DFT results

Formula, Case, Method, Remark, Result
"Y-substituted Ga0.75Sc0.25N in the layered hexagonal phase, kept flat, with Y at 4.17% cation-site occupancy", "σ = 0, single SQS configuration, Ga34Sc12Y2N48", r2SCAN, not checked against measurements, ΔE relative to wurtzite 253.9 meV per formula unit
splitting of the silicon model compound SiH2(OH)-SiH2OH at the Si-Si bond by HF in water, "3 added explicit waters, c(etchant) = 1 mol/L, along the associative path", ωB97M-V/SMD//B3LYP-D4, this method missed its lab check; the change with temperature is unreliable, "overall free-energy barrier ΔG‡ (80 °C, largest climb from the reactants or any earlier minimum) 73.1 kJ/mol; log₁₀(k_TST/s⁻¹) per bond (80 °C, [etchant] = 1 M) 2.1"
an adlayer of NO on Si-terminated Mo3Si(110), 1.35 nm² cell, r²SCAN+rVV10//rev-vdW-DF2, "not checked against measurements; at best metastable in rev-vdW-DF2; a forced packing, past saturation; may be too high, as it was run without spin", "E_ads per adsorbate at 17.7 nm⁻² (average, negative = bound) -1.02 eV"
sinoite (Si2N2O), "fluorine atom occupying an oxygen lattice site, charge -1, C1 symmetry, atom: the defect's F, with 1 Si as neighbours", PBEsol at r²SCAN's lattice, -, highest single-atom vibrational wavenumber with all other atoms frozen 443 cm⁻¹